- HfNbRu2 (#225): DFT (r2SCAN) imaginary part of the interband dielectric function at 3 eV 26, imaginary part of the interband dielectric function at 5 eV 13
- La2YCu2Ga2 (#166): DFT (r2SCAN) imaginary part of the interband dielectric function at 0.5 eV 61, imaginary part of the interband dielectric function at 0.75 eV 48, imaginary part of the interband dielectric function at 1 eV 41, imaginary part of the interband dielectric function at 1.25 eV 33, imaginary part of the interband dielectric function at 1.5 eV 40, imaginary part of the interband dielectric function at 2 eV 21